We ran r²SCAN+rVV10 on SiMe3Cl adsorbed on fluorinated rutile SnO2(110), with 4.7 terminal F and 4.7 bridging F per nm² (coverage 0.78 per nm², intact) and found that its shortest adsorbate-surface Cl(ads)···Sn(surf) contact (non-bonded) is 3.81 Å and its maximum change in Si–Cl bond length upon adsorption is 0.014 Å.